DFT results

Crystal  System  Theory  Remark  Energy of reaction per attached molecule starting from the unfunctionalised substrate and the gas (negative if downhill) [eV]
bare anatase TiO2(101) slab  ordered monolayer of the carboxylic acid C13H10O2 (R-COOH → RCOO* + H*, R = biphenyl-4-yl, H* on a surface anion), 2.58 molecules/nm², 1 per cell  BEEF-vdW on rev-vdW-DF2 geometries  not checked against measurements  -1.32